DFT results

AgCuCl6 [R-3] (at 3 GPa) was studied in PBEsol+U, where its density of states within about 0.2 eV of the Fermi level equals 0.967 states/eV per atom.